First-principles data

Calculations on In substituting for Ge (site 7 of 9) in Sn4Ge9Si3 in P1 (1 in 18) with PET-OMat-S (machine-learned potential) yield a substitution energy of 0.6 eV.
Calculations on the point defect Sb_Sn (site 4 of 5) in trigonal ordered SnS₀.₈Se₁.₂ in P3m1, No. 156 (1 out of 15) with rVV10 yield a substitution energy of 0.7 eV.
Calculations on the point defect Br_Te (site 5 of 10) in monoclinic tantalum tungsten telluride Ta₄WTe₁₀ in Cm, No. 8 (1 out of 30) with HSE06 (remark: doubtful: it includes the strain energy of another functional's geometry) yield a substitution energy of -0.6 eV.
Calculations on Li substituting for Au in PtPd2Au in C2/m (1 in 9) with MACE-MPA-0 (machine-learned potential) yield a substitution energy of -1.2 eV.